Computed values

With r2SCAN-D4/SMD//B3LYP-D4 with no outer waters, we obtain for the aqueous conversion of [RuO2F2(H2O)] (trigonal bipyramidal, triplet) to [RuOF2(OH)2(H2O)] (octahedral, singlet) (balanced by liquid water) (remark: not checked against measurements) a standard Gibbs energy change at 25 °C of 15.6 kJ/mol. Calculations on the aqueous conversion of [Ca(NH2OH)(H2O)7]²⁺ (square antiprismatic, singlet, ligand bound by 1 O on N, protonated at amine N) to [Ca(NH2OH)(H2O)8]²⁺ (tricapped trigonal prismatic, singlet, ligand bound by 1 amine N, protonated at O on N) (balanced by liquid water; ligand, in any protonation state: hydroxylamine) with PBE0-D3(BJ)/SMD//B3LYP-D4 with no outer waters (remark: not checked against measurements) yield a standard Gibbs energy change at 25 °C of 18.7 kJ/mol. With ωB97M-V/SMD//B3LYP-D4 with no outer waters, we obtain for the aqueous conversion of [Co(C2H6O2)(H2O)4]²⁺ (octahedral, quartet, ligand bound by 2 alcohol OH, protonated at coordinated alcohol O ×2) to [Co(C2H6O2)(H2O)5]²⁺ (octahedral, quartet, ligand bound by 1 alcohol OH, protonated at alcohol O and coordinated alcohol O) (balanced by liquid water; ligand, in any protonation state: ethylene glycol) (remark: not checked against measurements) a standard Gibbs energy change at 25 °C of 8.1 kJ/mol. Calculations on the aqueous conversion of [Ge(C3H3O4)(OH)3] (tetrahedral, singlet, ligand bound by 1 carboxyl O, protonated at carboxyl O) to [Ge(C3H2O4)(OH)2(H2O)2] (octahedral, singlet, ligand bound by 2 carboxyl O) (balanced by liquid water; ligand, in any protonation state: malonate) with PBE0-D3(BJ)/SMD//B3LYP-D4 with no outer waters (remark: not checked against measurements) yield a standard Gibbs energy change at 25 °C of 27.6 kJ/mol. With LC-ωPBE-D3(BJ)/SMD//B3LYP-D4 with no outer waters, we obtain for the aqueous conversion of [SnF(H2O)5]³⁺ (octahedral, singlet) to [SnF(H2O)6]³⁺ (capped trigonal prismatic, singlet) (balanced by liquid water) (remark: not checked against measurements) a standard Gibbs energy change at 25 °C of 16.3 kJ/mol. With PBE0-D3(BJ)/SMD//B3LYP-D4 with no outer waters, we obtain for the aqueous conversion of [RuOF4(H2O)] (octahedral, triplet) to [RuOF4] (square pyramidal, singlet) (balanced by liquid water) (remark: not checked against measurements) a standard Gibbs energy change at 25 °C of 12.2 kJ/mol. With PBE0-D3(BJ)/SMD//B3LYP-D4 with no outer waters, we obtain for the aqueous conversion of [Ta(NO3)(OH)4(H2O)] (distorted octahedral, singlet, ligand bound by 1 O) to [Ta(NO3)(OH)4] (octahedral, singlet, ligand bound by 2 O) (balanced by liquid water; ligand, in any protonation state: nitrate) (remark: not checked against measurements) a standard Gibbs energy change at 25 °C of 8.1 kJ/mol. Calculations on the aqueous conversion of [Au(C2H5NO2)(OH)(H2O)2]²⁺ (square planar, singlet, ligand bound by 1 amine N, protonated at carboxyl O) to [Au(C2H4NO2)(H2O)2]²⁺ (square planar, singlet, ligand bound by 1 amine N and 1 carboxyl O) (balanced by liquid water; ligand, in any protonation state: glycinate) with ωB97M-V/SMD//B3LYP-D4 with 12 explicit outer waters and a learned potential's vibrations (remark: not checked against measurements; unsure by about 10 kJ/mol; a structure keeps a stray imaginary mode) yield a standard Gibbs energy change at 25 °C of 7.0 kJ/mol.